Crystal & Space group & Case & Method & Remark & Result \\
\hline
In₅Ga₂P₄As₃ & R3m, #160 & ε_biax = +3% in the (112̄0) plane & GFN1-xTB (tight binding) & - & total energy per atom referenced to zero strain 15.36 meV per atom; ⟨σ∥⟩ (tension positive) 3.210 GPa \\
ordered Ga₀.₅Al₀.₅N & Pmn2₁, #31 & [100] axis strained uniaxially by +2.4% & PET-OMat-S (machine-learned potential) & - & total energy per atom referenced to zero strain 5.761 meV per atom; stress along the uniaxial loading direction (positive for tension) 6.796 GPa \\
2H-CuAlO₂ & - & ε_biax = -3.6% in the (0001) plane & PET-OMat-S (machine-learned potential) & - & total energy per atom referenced to zero strain 30.58 meV per atom; ⟨σ∥⟩ (tension positive) -14.25 GPa \\
Au₃CuNi₂Sn₂ & Amm2, #38 & [100] axis strained uniaxially by -2.4% & PET-OMat-S (machine-learned potential) & - & total energy per atom referenced to zero strain 2.301 meV per atom; stress along the uniaxial loading direction (positive for tension) -1.757 GPa \\
HfZr4N5 & I4/m & -1.5% uniaxial strain along [001] & PET-MAD-S 1.6 (machine-learned potential) & - & total energy per atom referenced to zero strain 4.217 meV per atom; stress along the uniaxial loading direction (positive for tension) -7.625 GPa \\
BaZrSb₆ & C2/m, #12 & ε_biax = +1.2% in the (001) plane & PET-MAD-S 1.6 (machine-learned potential) & - & total energy per atom referenced to zero strain 1.530 meV per atom; ⟨σ∥⟩ (tension positive) 0.635 GPa \\
Br₂Cl₃F₃ & Cm, #8 & [010] axis strained uniaxially by -3.6% & PET-MAD-S 1.6+D3(BJ) (machine-learned potential) & - & total energy per atom referenced to zero strain 1.711 meV per atom; stress along the uniaxial loading direction (positive for tension) -0.759 GPa \\
WAsBr & - & two-dimensional crystal, biaxial in-plane strain ε = -0.5% & PET-OMat-S (machine-learned potential) & - & total energy per atom referenced to zero strain 0.435 meV per atom; mean normal membrane stress (tension positive) -0.403 N/m \\
Pb₂CdSeTe₂ & I4mm, #107 & ε_biax = +2% in the (001) plane & PET-MAD-S 1.6 (machine-learned potential) & - & total energy per atom referenced to zero strain 7.210 meV per atom; ⟨σ∥⟩ (tension positive) 1.748 GPa \\
Na2TaNbO6 & R3 & +3% biaxial strain in the (0001) plane, other dimensions held & PBE & - & total energy per atom referenced to zero strain 16.67 meV per atom; ⟨σ∥⟩ (tension positive) 6.612 GPa \\
La₂CoO₄ & I4/mmm, #139 & ε_biax = +2.4% in the (001) plane & SevenNet-l3i5 (machine-learned potential) & - & total energy per atom referenced to zero strain 8.485 meV per atom; ⟨σ∥⟩ (tension positive) 4.139 GPa \\
Y₃Sc₂In₃N₈ & Pm, #6 & +3% strain along [010], no Poisson relaxation & PBE & doubtful & total energy per atom referenced to zero strain 8.051 meV per atom \\